Computed values

r²SCAN run on Ac2 N2 Te1 (C2/c) finished: bandgap (r2SCAN, SOC not included) = 0.93 eV